{"formula": "(111) slab in vacuum with 2 cation layers cut from bulk rhombohedral HfO2 (space group R3)", "case": "indexed on a 5.1 × 5.1 × 5.1 Å cell, bare, faces named by its polarization as cut", "xc": "LDA on r²SCAN+rVV10 geometries", "remark": "not checked against measurements; the film left that phase as it relaxed, and what it became depends on the search", "slab energy in excess of the bulk crystal divided by the total area of both surfaces [J/m2]": 1.241, "E_rel (reference: bulk monoclinic P21/c) [meV per cation]": 1035.6, "vacuum level (VL) offset of the +P face with respect to the −P face [eV]": 0.00}
{"formula": "free-standing (011) slab of polar orthorhombic (Pca21) ZrO2 with 16 cation layers", "case": "polar axis c, bare, faces named by its polarization as cut", "xc": "r²SCAN on r²SCAN+rVV10 geometries", "remark": "not checked against measurements; the film left that phase as it relaxed, and what it became depends on the search", "slab energy in excess of the bulk crystal divided by the total area of both surfaces [J/m2]": 1.449, "E_rel (reference: bulk monoclinic P21/c) [meV per cation]": 263.8, "vacuum level (VL) offset of the +P face with respect to the −P face [eV]": 0.00}